{"compound": "Cu2HOCl", "space_group": "P4mm", "method": "evGW0@r²SCAN", "computed bandgap energy [eV]": 1.6}
{"compound": "NbLa2KO6", "space_group": "C2/m", "system": "-2% biaxial strain in the (001) plane", "method": "HSE", "computed bandgap energy [eV]": 5.3}
{"compound": "PdTa", "space_group": "P4/mmm", "method": "HSE", "θD from the mean sound velocity [K]": 303.0}
{"compound": "Ge2SSe", "space_group": "I41/amd", "method": "PET-MAD-S 1.6 (machine-learned potential)", "softest optical mode frequency at q = 0 (negative if unstable) [cm⁻¹]": -140.8}